DFT results

Substitutional Zr on the Ca site (ZrCa) in CaYAu2Ga4 in Amm2, No. 38 (1-in-4 replacement) was studied in OFR2, where its D(E) averaged from about 0.4 eV below to about 0.4 eV above EF equals 0.320 states/eV per atom.

The (100) surface of W4Mn in I4/m (6.9 Å film) was studied in r2SCAN+rVV10, where its work function Φ equals 4.2 eV.

Within r2SCAN, the CsLiCu2Br4 (010) surface in I222, No. 23 (film 12.5 angstroms in thickness) is found to have an electron affinity of 2.6 eV.

Within HSE06, the NaC (010) surface in Immm, No. 71 (film 10.8 angstroms in thickness) is found to have a surface energy of 0.5 J/m².

Within PBEsol, Pd2AuAgSn4 in P-3m1 is found to have a cell volume per atom of 21 Å³ per atom.

BeCdSn2As4 in I-42m, No. 121 was studied in MACE-MPA-0 (machine-learned potential), where its elastic constant C44 equals 30.86 GPa, its Hill-averaged Poisson ratio equals 0.331, its longitudinal wave velocity of the polycrystalline aggregate equals 4.054 km s⁻¹, its S-wave velocity of the polycrystalline material equals 2.037 km s⁻¹ and its θD^el equals 230.3 K.

Within PBEsol, Se substituting for Cl in La2CN3Cl in Cmmm (1 in 4) (remark: doubtful) is found to have a total spin magnetic moment of the cell of 0.267 μB and a maximum spin magnetic moment on a single atom of 0.050 μB.

Within HSE06, HfNbNi2Si4 in P4mm, No. 99 (remark: doubtful) is found to have a cell volume per atom of 14 Å³ per atom.

Y3AsS2 in P-3m1, No. 164 was studied in r2SCAN-L (remark: doubtful: it includes the strain energy of another functional's geometry), where its heat of formation equals -2.0 eV atom⁻¹.

Within LDA, a neutral N vacancy (VN) in Ca6Mg2N in Fm-3m, No. 225 (36-site supercell, all Δμ = 0 relative to the elemental phases) (remark: doubtful: it includes the strain energy of another functional's geometry) is found to have a defect formation enthalpy ΔHf of 3.2 eV.

A neutral O vacancy (VO) (next to 2 Hf and 1 Ti) in TiHf2NbO8 in Cmmm, No. 65 (24-atom host supercell) was studied in r2SCAN+D3(BJ), where its total spin magnetic moment of the cell equals 2 μB and its maximum spin magnetic moment on a single atom equals 0.676 μB.

Within BEEF-vdW, CsKSr2STe2 in Cm, No. 8 is found to have a calculated bandgap of 2.0 eV.

Within PBEsol, a neutral O vacancy (VO) (site 1 of 3) in Sr2MnSi2O7 melilite (48-atom host supercell) is found to have a total spin magnetic moment of the cell of 20 μB and a maximum spin magnetic moment on a single atom of 4.070 μB.

Within MS1, substitutional Lu on the Sc site (LuSc) (12-fold site) in Y2Sc2O in P4/mmm, No. 123 (1-in-12 replacement) is found to have a D(E) averaged from about 0.4 eV below to about 0.4 eV above EF of 1.014 states/eV per atom.

CsMg2Zn2As3 in Pmmm, No. 47 was studied in r2SCAN, where its calculated widest band gap in the vicinity of the Fermi level equals 1.148 eV and its calculated gap between the highest occupied and lowest unoccupied levels equals 1.148 eV.

Within vdW-DF2, a neutral Ir-on-Pd antisite in IrRhPd in P-3m1 (54-atom cell, from the pure elements) (remark: doubtful: it includes the strain energy of another functional's geometry) is found to have a defect formation enthalpy ΔHf of 0.2 eV.

Within PBEsol, MgVSiO5 in Cc, No. 9 is found to have a calculated widest band gap in the vicinity of the Fermi level of 1.935 eV and a calculated gap between the highest occupied and lowest unoccupied levels of 0.127 eV.

TaCo4Al3 in I4/mmm, No. 139 was studied in PBEsol, where its D(E) averaged from about 0.2 eV below to about 0.2 eV above EF equals 0.390 states/eV per atom, its spin polarisation in the vicinity of the Fermi level equals 45.81 %, its G_Hill equals 107.8 GPa, its Young's modulus (Voigt–Reuss–Hill average) equals 274.8 GPa, its elastic constant C11 equals 360.1 GPa and its elastic constant C12 equals 96.39 GPa.

Co3AlSi5 in C2/c, No. 15 was studied in HSE06, where its D(E) averaged from about 0.4 eV below to about 0.4 eV above EF equals 0.339 states/eV per atom.

InGa5Se2S4 in Cm was studied in MACE-MPA-0 (machine-learned potential) (remark: doubtful: it includes the strain energy of another functional's geometry), where its heat of formation equals -0.6 eV atom⁻¹.

Within HSE06, substitutional vanadium on the Ge site in rutile GeO2 (1-in-8 replacement) is found to have an a-axis lattice constant of 4.409 angstrom, a c of 2.877 angstrom, an average distance from the dopant site to its 6 nearest neighbors of 1.907 angstrom and a relative change in volume per atom of 0.528 %.

Sc2IrAl in P4/mmm, No. 123 was studied in r2SCAN+rVV10 (remark: doubtful: it includes the strain energy of another functional's geometry), where its heat of formation equals -0.8 eV atom⁻¹.

Within PBEsol, RuPt2Ni2Al5 in P4mm, No. 99 is found to have a bulk elastic modulus of 192 GPa.

Within WC, the (10-10) surface of CaScBi2 in R-3m (12.2 Å film) (remark: doubtful) is found to have a D(E) averaged from about 0.2 eV below to about 0.2 eV above EF of 0.334 states/eV per atom.